Calculated properties

- monoclinic NaSbP2Se6 (P21/c): G0W0 with spin-orbit coupling calculated E_g 2.43 eV
- cubic BiRhTe (P213): HSE06 calculated E_g 0.38 eV
- tetragonal Tl2S (P42/mnm): rev-vdW-DF2 E_form -0.07 eV per atom; vs measured: Tl2S (R-3): formation enthalpy = -97.1 kJ/mol (298 K)
- LiAg2Sb (Cmcm): r2SCAN crystallographic density D_x 6.87 g/cm^3, cohesive energy (E_coh) 2.67 eV per atom, electronic density of states at the Fermi level N(E_F) 0.313 per eV per atom